amorphous Si3N4, surface groups: 4.3 NH2/nm² + 4.3 NH/nm², reaction [C2H2N3]* + Mo(CO)6 → [C2H2N3]Mo(CO)5* + CO at a full inhibitor layer of 1,2,4-triazole (bound by triazole + NH2* → C2H2N3* + NH3; 3.4 per nm²), less one molecule per cell,, A = 1.16 nm², P = 10 Pa
functional: transition-state theory on rev-vdW-DF2//r2SCAN+rVV10
remark: not checked against measurements; its edge-sharing tetrahedra may be unusually reactive; one patch of a glass that a learned potential made; the slab has a lower form; with estimated vibrations
log10 of the net rate per site in s⁻¹, ignoring competing reactions (150 °C): -9.3
log10 of the net rate per site in s⁻¹, ignoring competing reactions (250 °C): -7.5
log10 of the net rate per site in s⁻¹, ignoring competing reactions (350 °C): -6.2